When a neutral vacant P site in Na2AgPO4 (space group #121) (32-atom cell, from the pure elements) is calculated with mBEEF (remark: doubtful: it includes the strain energy of another functional's geometry), the energy of formation is 13.13 eV.
We ran LDA on Pb2SnS3(100) (space group #71) (8.3 Å film) and found that its electron affinity χ is 3.60 eV.
We ran HSE06 on the (11-20) surface of ilmenite-type ZnSnO3 (space group R-3) (10.6 Å film) and found that its E_surf is 1.25 J/m^2.
When a neutral Y vacancy in YScInN3 (space group P2/m) (24-atom cell) is calculated with HSE12s (remark: doubtful: the run may have ended in a false, metastable or unconverged electronic or spin state), the computed widest band gap in the vicinity of the Fermi level is 1.156 eV, the net spin magnetization integrated over the cell is 0.485 μB and the largest atomic spin magnetic moment is 0.398 μB.
We ran PBEsol on a Ge substitutional on C in B6C (space group #166) (1 in 8) and found that its substitution energy is 0.75 eV.
We ran DD-r²SCANH on an In substitutional on Nb in rhombohedral potassium niobate (1 in 7) (remark: doubtful: the moment doesn't fit the electron count, so bands are partly filled on this k-mesh) and found that its computed widest band gap in the vicinity of the Fermi level is 3.456 eV, its computed energy gap between occupied and unoccupied states is 0.000 eV, its net spin magnetization integrated over the cell is 0.996 μB and its largest atomic spin magnetic moment is 0.106 μB.
When SrLa2 (space group P-3m1) is calculated with HSE06 (remark: doubtful: it includes the strain energy of another functional's geometry), the E_f is 0.08 eV atom⁻¹.
We ran HSE06 on a neutral vacant Hf site (7-fold site) in Hf5CuSb3 (space group #193) (36-atom cell, from the pure elements) (remark: doubtful: it includes the strain energy of another functional's geometry) and found that its energy of formation is 1.55 eV.
We ran MS-B86bl on FeGa4 (space group #229) and found that its mean density of states in a window of roughly ±0.4 eV centred on E_F is 0.394 states/eV per atom, its degree of spin polarisation around E_F is 39.14 % and its largest atomic spin magnetic moment is 1.582 μB.
We ran MS0 on LiZrCu4 (space group #216) and found that its E_f is -0.16 eV atom⁻¹.
When Zn2ZrGe2(001) (space group #63) (3.8 Å film) is calculated with r²SCAN+SOC, the work function Φ is 4.40 eV.
We ran r²SCAN+SOC on neutral He in an interstitial position in Sr3Si5 (space group #157) (24-atom cell, from the pure elements) (remark: doubtful: it includes the strain energy of another functional's geometry) and found that its energy of formation is 0.39 eV.
We ran MACE-MPA-0+D3(BJ) (machine-learned potential) on a sheet of Ge3As2P (space group #12) (2 layers) and found that its energy of cleavage is 0.58 J/m^2.
When a neutral vacant Al site (site 1 of 2) in Ga3Al4P7 (space group #146) (28-atom cell) is calculated with r2SCAN, the net spin magnetization integrated over the cell is 3 μB and the largest atomic spin magnetic moment is 0.376 μB.
We ran optPBE-vdW on HfZrTiTeSe5 (space group #8) (remark: doubtful: it includes the strain energy of another functional's geometry) and found that its E_f is -1.20 eV atom⁻¹.
We ran HSE06 on Ti4FeNi (space group #123) and found that its mean density of states in a window of roughly ±0.2 eV centred on E_F is 0.578 states/eV per atom.
When Ag4Cu5 (space group P-1) is calculated with EV93, the mean density of states in a window of roughly ±0.2 eV centred on E_F is 0.281 states/eV per atom.
We ran r²SCAN-L on a neutral vacant Te site (site 6 of 6) in a sheet of InGa2Te3 (36-atom cell) and found that its electron affinity χ is 4.09 eV.
We ran r²SCAN+rVV10 on La2Cu3Si (space group #194) and found that its E_f is -0.34 eV atom⁻¹.
We ran HSE06 on LaAg3In2(10-10) (space group #194) (8.3 Å film) and found that its computed bandgap is 0.00 eV.
We ran r2SCAN on a neutral Cu-on-Al antisite in Pt3CuAl2 (space group P4/mmm) (24-atom cell) and found that its average outward relaxation of the first-neighbor shell around the defect is 0.011 Å and its largest displacement magnitude among host-lattice atoms is 0.034 Å.
When InGa3N3As (space group #8) is calculated with r2SCAN, the lattice constant a is 12.71 Å, the b-axis length is 3.514 Å and the c is 5.992 Å.
When ordered Mg0.2Cd0.8Se(010) (space group #8) (6.4 Å film) is calculated with HSE06, the mean nearest-neighbour distance is 2.581 Å, the film thickness t from the outermost nuclear positions is 4.646 Å and the shortest nearest-neighbor distance is 2.510 Å.
When a (110) film of Rb2TeO2F4 (about 10 Å thick ({10-10} on the underlying hexagonal axes), with K for the outermost Rb) is calculated with HSE06, the valence band maximum below the vacuum level is 7.52 eV.
We ran mBEEF on a S substitutional on Se (next to 2 Sn and 1 V) in a sheet of VSnSe4 (6.25% S) and found that its work function Φ is 6.18 eV.
We ran PBEsol on a Cu substitutional on Si (site 1 of 3) in Nb5Si3 (pentaniobium trisilicide) (space group #69) (1 in 12) and found that its mean density of states in a window of roughly ±0.4 eV centred on E_F is 0.403 states/eV per atom.
When a Rb substitutional on Sr in Sr2CoTaO6 (space group #225) (1 in 8) is calculated with mBJ, the net spin magnetization integrated over the cell is 1 μB and the largest atomic spin magnetic moment is 0.059 μB.
When LaVO4 (space group P21/c) is calculated with LDA (remark: doubtful: it includes the strain energy of another functional's geometry), the E_f is -3.27 eV atom⁻¹.
We ran HSE06 on SrCuZn2Ga(100) (space group #44) (8.5 Å film) and found that its work function Φ is 3.37 eV.
When Fe2Co3Al (space group #10) is calculated with PBEsol, the mean atomic volume is 11.1 Å³/atom.
When Ni9Ga3B2C (space group #164) is calculated with PET-OMat-S (machine-learned potential), the maximum phonon frequency at Γ (simulation cell) is 721.3 cm⁻¹.
We ran HSE06 on Ba4TeI4(001) (space group #12) (10.3 Å film) (remark: doubtful: this k-mesh is coarse for a metal) and found that its work function Φ is 2.37 eV.